First-principles data

Formula, System, Functional, Remark, Result
polar orthorhombic Hf0.5Zr0.5O2(001) thin film (space group Pca2_1) with copper (001) top and bottom electrodes shorted together, "8 cation layers thick, ordered alloy, fcc Cu strained to match the film, abrupt interfaces, single domain, polarization relative to cubic fluorite", PBEsol with a finer k-mesh on r2SCAN+rVV10 geometries, the same calculation in r2SCAN+rVV10 missed its lab check; includes any change in the interface's bonding, change in the electron barrier on polarization switching (pointing away from the electrode minus toward it) -0.07 eV
CHCHCO adsorbed on the Rh(111) surface, -, rev-vdW-DF2, this method missed its lab check, "formation energy (against CH4(g), H2O(g) and H2(g)) 3.23 eV"
"amorphous SiO2 with 4.1 OH per nm², carrying the product of O-H* + Mo(cht)(CO)3 → O-Mo(CO)3(cht·H)*", "reaction Mo(CO)3(cht·H)* + H2 → MoH(CO)3* + cht·H2, 10 Pa gas pressure, 1.45 nm² cell", transition-state theory on r2SCAN+rVV10, not checked against measurements; one patch of a glass that a learned potential made; the slab has a lower form, "log10 of the net rate per site in s⁻¹, ignoring competing reactions (150 °C) -10.3; log10 of the net rate per site in s⁻¹, ignoring competing reactions (250 °C) -7.9; log10 of the net rate per site in s⁻¹, ignoring competing reactions (350 °C) -6.3; log10 of the net rate per site in s⁻¹, ignoring competing reactions (450 °C) -5.2"
second transition state in the aqueous cleavage of the Si-O bond of Si(OH)F2-OSiH3 (a cluster model of SiO2) by two HF, "3 further explicit waters, etchant at 1 mol/L, its parts already together, associative path; at this point: 2 H transfers", B3LYP-D4/C-PCM, -, Si-O distance (bond to the leaving group) 1.804 Å; magnitude of the imaginary frequency 489 cm-1
a-InGaZnO4 obtained at a quenching rate of 270 K ps⁻¹, "O atom (bonded to 3 Ga at 1.88 to 1.91 Å), pristine, quenched model 2", HSE06 on r2SCAN geometries, such values missed their lab check; a learned potential made the glass, quadrupole coupling C_Q of ¹⁷O 5.47 MHz
bare W(110) surface, "reaction Ru(dmbd)(CO)3 → Ru(dmbd)(CO)2* + CO* (Ru(dmbd)(CO)3 = tricarbonyl(2,3-dimethylbutadiene)ruthenium), lateral cell area: 1.13 nm²", optB88-vdW//r2SCAN+rVV10, r2SCAN+rVV10 missed its lab check on barriers, activation barrier (from the adsorbed state) 0.41 eV; transition-state energy (relative to the separated reactants) -4.33 eV
amorphous 4:2:3 indium-gallium-zinc oxide, "pristine, quenched model 4", LAK ΔSCF on r2SCAN geometries, such values missed their lab check; a learned potential made the glass, change in the mean binding-energy difference O 1s less In 3d (relative to crystalline In2O3) 0.08 eV; change in the mean binding-energy difference O 1s less Ga 2p (relative to crystalline β-Ga2O3) -0.34 eV; change in the mean binding-energy difference O 1s less Zn 2p (relative to crystalline ZnO) -0.34 eV
bare RuAl(110), "surface Ru atom (bonded to H, 6 Al and 4 Ru; level with the adsorbate-free surface's top heavy atom; one of 2 alike) beside reacted B2H6 (split into B2H4 (on Ru) and 2 × H (on Ru)), coverage 1.00 per nm²", PBEsol ΔSCF on r2SCAN+rVV10 geometries, "its lab check passed, but had no case like this; other products may be lower", core-level Ru 3d5/2 binding-energy shift (relative to the substrate's own line) -0.08 eV
otherwise clean Si(001)-(2×1) with one Ga substituent in the nearest equivalent top site unbonded to the site, "reaction H* + H* → H2(g) (recombinative desorption) at the two atoms of one dimer (Si-H and Si-H), 2.36 nm² slab cell", r2SCAN+rVV10, not checked against measurements, "reaction energy (to the separated products) 2.10 eV; reaction energy (to the adsorbed products, before desorption) 2.05 eV; desorption energy of the gaseous product 0.05 eV"
Mn at the (11-22)[1-100] symmetric tilt grain boundary in hcp Ru, "substitutional at Ru site, 4.23 solute atoms/nm²", r2SCAN, -, "shortest Mn-Ru distance 2.61 Å; Bader charge of the Mn solute 0.72 e; expansion normal to the boundary, relative to the clean one -0.01 Å; magnetic moment of the Mn solute 3.32 μB"
dipolar dissociation (DD) channel e⁻ + SnOCl → O⁻ + [SnCl]⁺ + e⁻ (gas phase), -, PBE0-D3(BJ)//ωB97X-D3(BJ), not checked against measurements, thermochemical threshold energy at 0 K 9.17 eV
surface reaction C2H5* → CH3* + CH2* on the N termination of ε-phase TaN(10-11), -, rev-vdW-DF2, this method missed its lab check, activation barrier from the adsorbed reactant 1.29 eV